Calculated properties

Within DFT (PBE), Sn5Ge3 (space group P-43m) (-1.2% biaxial strain in the (001) plane) is found to have a mean atomic volume of 31.5 Å³ per atom.
Pb3P2As4Br4 (space group P3m1, no. 156) (on the lattice of Pb3P2As4I4) was studied in rev-vdW-DF2, where its mean nearest-neighbour distance equals 2.462 angstrom and its average Br-site bond length (first coordination sphere) equals 2.403 angstrom.